Calculated properties

- α-cristobalite SiO2(101) surface with a single-silanol density of 4.9 nm⁻², reaction O-H* + SiMe3Cl + MeNH2 → O-SiMe3* + MeNH2·HCl (first ligand exchange), 1.63 nm² surface cell: ωB97M-V//r2SCAN+rVV10 (remark: not checked against measurements) coadsorption energy of the two molecules prior to reaction (negative when bound) -1.36 eV, E(separated products) − E(separated reactants) -0.71 eV, ΔE_rxn from the separated reactants to the separated products, at the most favourable site found -0.78 eV, E(adsorbed products) − E(separated reactants), before desorption -2.21 eV, product desorption energy 1.50 eV
- silicon (100)-(2×1) with a single hydrogen on each dimer atom, etch step (*Si)SiF3 + HF(g) + HF(g) → *SiH + HF(g) + SiF4(g) (HF breaking the last Si-Si back bond, with a second HF as the proton's relay; once the site has reacted with 2 HF), 1.18 nm² surface cell: ωB97M-V//r2SCAN+rVV10 with a CCSD(T) cluster correction (remark: not checked against measurements) coadsorption energy of the two molecules before reaction (negative = bound) -0.63 eV, energy of reaction between the separated reactants and the separated products -1.54 eV, energy of the adsorbed products relative to the separated reactants, before desorption -1.99 eV, total desorption energy of both gaseous products 0.46 eV